zincite (ZnO), $\mathrm{Ag_{Zn}}$–$\mathrm{In_{Zn}}$, charge 0, atom: Ag with 4 O at 2.25 to 2.37 Å, part of the defect
functional: PBEsol ΔSCF on r2SCAN geometries
remark: such values missed their lab check, which had only other elements
Ag 3d core-level binding energy shift relative to substitutional Ag on the Zn site in charge state -1: 0.47 eV